{"compound": "TaPtSe4", "space_group": "P2/m", "method": "r2SCAN", "density of states N(E) averaged over approximately E_F ± 0.2 eV [states/eV per atom]": 0.511}
{"compound": "C3 La2 Ta2", "space_group": "C2/m", "method": "PET-OMat-S (machine-learned potential)", "average volume per atom [A^3/atom]": 17.6}
{"compound": "HgSc2Zr", "space_group": "P4/mmm", "method": "SevenNet-l3i5 (machine-learned potential)", "remark": "without LO-TO splitting", "highest optical phonon frequency at Γ [cm^-1]": 171}
{"compound": "Ag1 Al4 Co1 Ru3", "space_group": "Fmm2", "method": "PBEsol", "net magnetic moment μ [Bohr magnetons per atom]": 0.23}
{"compound": "Au1 S3 Sn1 Y1", "space_group": "Cmcm", "system": "(001) plane strained biaxially by +0.75%", "method": "r2SCAN", "m_e* [m_0]": 0.45}
{"compound": "Mn1 O6 Pb1 W1", "space_group": "P312", "system": "AFM ↑↑↓↓", "method": "AM05", "largest on-site spin moment [μB]": 2.599, "energy relative to the ferromagnetically initialized state [meV per Mn atom]": -5.641}
{"compound": "CdHgZnSe3", "space_group": "P3m1", "method": "MACE-MPA-0 (machine-learned potential)", "G_VRH [GPa]": 14.83, "Hill-averaged Young's modulus [GPa]": 39.94, "elastic constant C11 [GPa]": 65.69, "elastic constant C12 [GPa]": 31.51, "elastic constant C13 [GPa]": 28.92, "elastic constant C33 [GPa]": 80.80}
{"compound": "Ga2Te5 (digallium pentatelluride)", "space_group": "I4/m", "system": "+1% [100] uniaxial strain", "method": "mBJ", "remark": "doubtful", "hole effective mass (harmonic mean over directions) [m_0]": 0.505}
{"compound": "Fe1 In1 N1 Zn2", "space_group": "P4/mmm", "method": "PBEsol", "remark": "not the ground state", "net magnetic moment μ [Bohr magnetons per atom]": 0.11}
{"compound": "Ga1 Pd2 Sc3 Sn3", "space_group": "P-6", "method": "vdW-DF-C09", "average volume per atom [A^3/atom]": 19.8}
{"compound": "SrPd5Ga2", "space_group": "Immm", "system": "-2.4% biaxial strain in the (100) plane", "method": "r2SCAN", "unit-cell edge length a [angstrom]": 4.098, "lattice constant b [angstrom]": 6.907, "c [angstrom]": 9.890, "density ρ [g/cm3]": 9.005, "average nearest-neighbor distance ⟨d_NN⟩ [angstrom]": 2.499, "minimum distance from Sr to its nearest neighbors [angstrom]": 3.278}
{"compound": "Ag1 Li3 Se8 Y4", "space_group": "P-3m1", "method": "HSE06", "calculated energy band gap [eV]": 1.94}